DFT results

At the LDA level, the (110) face of Co2MoTi3 (space group Fmm2, #42) (6.4 Å film) shows an electron work function of 4.32 eV.